| formula | space group | system | functional | remark | result |
|---|---|---|---|---|---|
| monoclinic ordered Ta0.25Nb0.75P | C2 | - | MACE-MPA-0 (machine-learned potential) | - | K_0 207 GPa |
| hexagonal Na2MgSn | P6_3/mmc | under uniaxial strain of +2% in the [0001] direction | MACE-MPA-0+D3(BJ) (machine-learned potential) | without LO-TO splitting | highest-frequency Γ mode without LO–TO splitting 235 cm^-1 |
| GaAlN2 | P3m1 | -1.5% uniaxial strain along [1-100], other dimensions held | PBEsol | - | lowest zone-centre optic mode frequency (negative when imaginary) 177.6 cm^-1 |
| Cr12AsP6 | P-6 | - | PBE | - | heat of formation -0.4 eV/atom |